Simulation summary

intermetallic MgYCo₄ (F4̄3m, no. 216); PET-OMat-S (machine-learned potential) (remark: without LO-TO splitting); highest zone-center phonon frequency 272 cm-1
LiAgZnIn (F-43m); PBEsol (remark: without LO-TO splitting); highest zone-center phonon frequency 310 cm-1